DFT results

compound & space group & case & theory & remark & calculated band gap [eV] & measured \\
\hline
Pt$_6$AgAuZn$_4$ & I4/mmm & - & HSE06 & - & 0.00 & - \\
MgPt$_5$Al$_4$ & P4/mmm & - & HSE12s & - & 0.00 & - \\
BaAuAl & Pnma & - & r²SCAN & - & 0.00 & - \\
OsGa$_2$ & Fddd & - & mBEEF & - & 0.65 & - \\
C$_{12}$H$_8$N$_2$Te$_4$ & P$\bar{1}$ & +1% (001) biaxial strain & HSE06+D3(BJ) & - & 0.00 & - \\
hexagonal zirconium monoxide & - & under an applied pressure of 10 GPa & HSE12s & - & 0.00 & - \\
Au$_7$Co & Fm$\bar{3}$m & - & HSE03 & not the ground state & 0.00 & - \\
wurtzite lithium bromide & - & - & GW (G₀W₀@PBE) & - & 7.40 & LiBr (NaCl structure, Fm-3m): band gap 7.6 eV \\
ordered VS$_{0.8}$Se$_{1.2}$ & P3m1 & under uniaxial strain of -1.2% in the [1$\bar{1}$00] direction & rev-vdW-DF2 & - & 0.00 & - \\
Ni$_5$Al & Pmmn & - & r²SCAN & - & 0.00 & - \\
cubic SrVO3 & Pm-3m & - & vdW-DF2 & - & 0.00 & - \\
Ti$_2$WS$_4$Se$_2$ & Cm & - & r²SCAN+D3(BJ) & - & 0.00 & - \\